At the DFT-PBEsol level, trigonal SrCa2Te3 (space group P-3m1) (remark: without LO-TO splitting) shows a highest zone-center phonon frequency of 216 cm⁻¹.
According to SOGGA, cubic LiHfPdGa (space group F-43m) (remark: without LO-TO splitting) has a highest zone-center phonon frequency of 411 cm⁻¹.
According to PET-OMat-S (machine-learned potential), V5Sn (space group Cmmm) (remark: without LO-TO splitting) has a highest zone-center phonon frequency of 319 cm⁻¹.
At the DFT (LDA) level, Ag2HgGeTe4 (space group I-4) (remark: without LO-TO splitting) shows a highest zone-center phonon frequency of 212 cm⁻¹.
At the DFT-r2SCAN level, monoclinic NaLuAs2O7 (space group C2) (same cell size and shape as NaScAs2O7) (remark: without LO-TO splitting) shows a highest zone-center phonon frequency of 949 cm⁻¹.
At the DFT-HSE06 level, Zn2STe (space group R3m) (remark: without LO-TO splitting) shows a highest zone-center phonon frequency of 324 cm⁻¹.
According to PET-OMat-S (machine-learned potential), trigonal Hg4SiGe3Te4 (space group P3m1) (remark: without LO-TO splitting) has a highest zone-center phonon frequency of 230 cm⁻¹.
According to DFT-PBEsol, rhombohedral Sc2CS (space group R3m) ((0001) plane strained biaxially by +1%) (remark: without LO-TO splitting) has a highest zone-center phonon frequency of 528 cm⁻¹.